Calculated properties

K6U5V2O23 in P21/c by r2SCAN shifted to the HSE06 gap => direct absorption edge (α = 1 μm⁻¹) 3.83 eV, calculated absorption edge offset above E_g 0.05 eV, direct absorption edge (α = 10 μm⁻¹) 4.52 eV, direct optical absorption coefficient α at λ = 589 nm 0.00 per μm, maximum theoretical PV efficiency for a 0.5-micrometer-thick absorber (direct absorption only) 0.2 %